TlZn₃GaO₆ (R3m, #160) by r2SCAN with spin–orbit coupling -> energy separation of the spin-split valence bands 0.00 meV, conduction-band spin splitting 0.00 meV
LaRh₃GaB (Cmcm, #63) by r2SCAN -> unscreened Drude plasma frequency ħω_p 1.72 eV, smallest eigenvalue of the unscreened plasma frequency tensor 1.52 eV, first (lowest) plasmon energy 13.44 eV, α_s (opaque sample) 46 %, visible light transmittance of a 10 nm film 24 %, width of the photon-energy range with hyperbolic dispersion 0.00 eV
Sr₂MgRuO₆ (C2/m, #12) by r2SCAN -> Ru 4d orbital occupancy per atom 5.4, ruthenium 4d band centre (filled states only, Fermi level at zero) -5.06 eV, O 2p orbital occupancy per atom 5.1, oxygen 2p band centre (filled states only, Fermi level at zero) -2.76 eV
NaTlIrF₆ (P3̄1c, #163) by r2SCAN -> m_e* (DOS) 17 m_e, effective conduction band density of states (300 K) 1.8e+21 cm⁻³, CB1–CB2 separation within the CBM spin channel 0.00 eV, spin splitting between the conduction band edges 2.52 eV, effective hole mass 4.1 m_e, m_dh* 3.3 m_e
Sc₃Ge₄ (Cmcm, #63) by r2SCAN (remark: metallic, and in good metals electrons carry most of the heat) -> B/G ratio 1.56, longitudinal speed of sound 5.62 km s⁻¹, v_t 3.31 km s⁻¹, Debye velocity 3.66 km s⁻¹, Debye temperature θ_D 409 K, amorphous limit of the lattice thermal conductivity 0.96 W/(m·K)
W2Mn3Fe (P63/mmc) by r2SCAN -> magnitude of the spin contribution to the iron magnetic moment in the presence of SOC 1.26 μ_B
K₂VO₂F₃ (Pnma, #62) by r2SCAN -> average Bader volume of K 18.3 Å3, average Bader volume of V 6.5 Å3, average Bader volume of O 16.1 Å3, average Bader volume of F 13.8 Å3
Zr₃Pt₃Sb₄ (I4̄3d, #220) by r2SCAN -> magnitude of C_Q(Sb) 199 MHz, highest Sb NQR frequency 59.6 MHz